| Compound | Symmetry | Case | Method | Bulk elastic modulus [GPa] |
|---|---|---|---|---|
| HfRh4Ag2Si | P4/mmm | on the lattice of HfRh4Zn2Si | HSE06 | 283 |
| Fe4Co6Pd5Pt | P-1 | - | SevenNet-l3i5 (machine-learned potential) | 152 |
| BaNiSi | P213 | - | PET-OMat-S (machine-learned potential) | 59 |
| LaMnRuP2 | F222 | - | SevenNet-l3i5 (machine-learned potential) | 88 |
| Hf2Co2Cu | P4/mbm | - | PBEsol | 166 |
| Cs2KRbS6 | Cm | - | r²SCAN | 16 |
| SrCu2GeSb2 | P-3m1 | on the lattice of SrCu2SnSb2 | HSE06 | 41 |
| HfZr2Ni4Ge4 | Immm | - | r²SCAN | 168 |
| VMo5 | Cmmm | - | PET-OMat-S (machine-learned potential) | 241 |
| Pd4Ag2MgZn | P4/mmm | - | PET-MAD-S 1.6 (machine-learned potential) | 116 |
| Mg3Hg3Se5Te | P3m1 | - | r²SCAN | 47 |
| Pt7In | Fm-3m | - | PBEsol | 258 |
| InPbBi | Cm | - | r²SCAN | 40 |
| Mg3TaO4 | Cmmm | on the lattice of Mg3VO4 | r²SCAN | 219 |
| SrAg4Zn | P-6m2 | - | PBEsol | 76 |
| Sr3AsClBr2 | P4/mmm | - | PET-OMat-S (machine-learned potential) | 31 |